{"formula": "CsCeS2Cl", "sg": "P21/m", "xc": "r²SCAN", "electronic band gap at the r2SCAN level without SOC [eV]": 1.38}
{"formula": "Cs2NaYSb2", "sg": "Ibam", "xc": "r²SCAN", "electronic band gap at the r2SCAN level without SOC [eV]": 1.51}
{"formula": "BaAs", "sg": "P-6m2", "xc": "r²SCAN", "electronic band gap at the r2SCAN level without SOC [eV]": 0.51}
{"formula": "BaSrCl2F2", "sg": "P4mm", "xc": "r²SCAN", "electronic band gap at the r2SCAN level without SOC [eV]": 5.99}